First-principles data

rhombohedral Ni3Pt in No. 166 by PBEsol → total magnetic moment per atom 0.57 μB per atom; vs experiment: Ni0.75Pt0.25 (alloy): saturation moment per atom 0.44 μB